We ran ωB97X-D3(BJ) on gaseous ZnMe2(PH3) (name: dimethyl(phosphine)zinc) and found that its r(Zn-C) (center to ligand) is 1.961 Å, its Zn–P distance is 2.888 Å, its ∠C–Zn–C is 169 deg, its smallest angle between Zn–C and Zn–P bonds at the same Zn atom is 88 deg and its maximum bond angle θ(C-Zn-P) is 103 deg. We ran PBE0-D3(BJ) on gaseous [Zn(vinyl)Cl]2 and found that its Zn-L bond length (L bound through C) is 1.914 Å, its shortest Zn-Cl bond length (center to ligand) is 2.274 Å, its longest Zn-Cl bond length, centre to ligand is 2.345 Å, its partial charge on the central Zn from IAO population analysis is 1.27 e, its QTAIM charge on the central Zn is 1.00 e and its spacing between the two central atoms is 3.196 Å. We ran ωB97X-D3(BJ) on gaseous Zn(iPr)2⁻ (doublet, anion of: diisopropylzinc) (remark: the ion is at best metastable) and found that its r(Zn-C) (center to ligand) is 2.048 Å and its ∠C–Zn–C is 125 deg. We ran ωB97X-D3(BJ) on gaseous Zn(tBu)⁺ (singlet, cation of: (tert-butyl)zinc) and found that its r(Zn-C) (center to ligand) is 2.140 Å. When gaseous ZnMe(StBu) is calculated with PBE0-D3(BJ), the Zn-L bond length (L bound through C) is 1.921 Å, the Zn-L bond length (L bound through S) is 2.156 Å, the partial charge on the central Zn from IAO population analysis is 1.17 e and the QTAIM charge on the central Zn is 0.83 e. We ran PBE0-D3(BJ) on gaseous ZnMe(dmae) (dmae: 2-dimethylaminoethoxo) and found that its Zn-L bond length (L bound through C) is 1.927 Å, its Zn-L bond length (L bound through O) is 1.827 Å, its Zn-L bond length (L bound through N) is 2.260 Å, its partial charge on the central Zn from IAO population analysis is 1.31 e and its QTAIM charge on the central Zn is 1.01 e. When gaseous ZnEt2(NCMe) (name: (acetonitrile)diethylzinc) is calculated with ωB97X-D3(BJ), the r(Zn-C) (center to ligand) is 1.969 Å, the Zn–N distance is 2.490 Å, the ∠C–Zn–C is 167 deg, the smallest angle between Zn–C and Zn–N bonds at the same Zn atom is 96 deg and the maximum bond angle θ(C-Zn-N) is 97 deg. When gaseous [Zn(tBu)2]2 is calculated with PBE0-D3(BJ), the Zn-L bond length (L bound through C) is 1.975 Å, the partial charge on the central Zn from IAO population analysis is 1.10 e, the QTAIM charge on the central Zn is 0.78 e and the spacing between the two central atoms is 3.195 Å.